Computed values

Q: What does HSE06 give for AcBrF2 (space group Cmcm)?
A: The calculated least direct gap is 6.14 eV, the calculated band gap with spin-orbit coupling is 6.08 eV and the calculated least direct gap with spin-orbit coupling is 6.10 eV.

Task: estimate the HSE06 result for LiAuI6 (space group P-1).
Answer: calculated least direct gap 1.44 eV, calculated band gap with spin-orbit coupling 1.22 eV and calculated least direct gap with spin-orbit coupling 1.35 eV

Task: estimate the HSE06 result for Ca3GaSb3 (space group Cmce).
Answer: calculated least direct gap 0.38 eV, calculated band gap with spin-orbit coupling 0.16 eV and calculated least direct gap with spin-orbit coupling 0.16 eV

Task: estimate the HSE06 result for Zn2SiS4 (space group I-42m).
Answer: calculated least direct gap 4.38 eV and calculated band gap with spin-orbit coupling 4.11 eV

Q: What does HSE06 give for Cs2HgO2 (space group I4/mmm)?
A: The calculated least direct gap is 3.59 eV, the calculated band gap with spin-orbit coupling is 3.42 eV and the calculated least direct gap with spin-orbit coupling is 3.52 eV.

Q: What does HSE06 give for Ca3Sn2S7 (space group P63)?
A: The calculated least direct gap is 2.51 eV, the calculated band gap with spin-orbit coupling is 2.50 eV and the calculated least direct gap with spin-orbit coupling is 2.52 eV.

Task: estimate the HSE06 result for K3UBr6 (space group P21/c).
Answer: calculated least direct gap 3.10 eV

Task: estimate the r2SCAN+rVV10 result for Sr2SI2 (space group R-3m).
Answer: calculated least direct gap 3.79 eV and calculated band gap with spin-orbit coupling 3.07 eV

Task: estimate the r2SCAN+U result for BaSm2NiO5 (space group Immm) (remark: 4f levels left out).
Answer: calculated least direct gap 2.93 eV

Q: What does HSE06 give for LiBaTaS4 (space group P21/m)?
A: The calculated least direct gap is 3.20 eV, the calculated band gap with spin-orbit coupling is 3.07 eV and the calculated least direct gap with spin-orbit coupling is 3.19 eV.

Task: estimate the HSE06 result for PdO2 (space group Pnnm).
Answer: calculated least direct gap 1.87 eV and calculated band gap with spin-orbit coupling 1.41 eV

Q: What does HSE06 give for BiNiSbO6 (space group P42nm)?
A: The calculated least direct gap is 1.41 eV and the calculated band gap with spin-orbit coupling is 1.41 eV.

Q: What does r2SCAN give for K2TeO3 (space group P-3)?
A: The calculated least direct gap is 4.13 eV and the calculated band gap with spin-orbit coupling is 3.91 eV.

Q: What does HSE06 give for BaPaUO6 (space group P-31c)?
A: The calculated least direct gap is 3.58 eV.

Q: What does r2SCAN+U give for CoCr3(PO4)4 (space group Pm)?
A: The calculated least direct gap is 0.86 eV.

Task: estimate the HSE06 result for C10H18N2O6 (space group P21).
Answer: calculated least direct gap 4.33 eV and calculated band gap with spin-orbit coupling 4.33 eV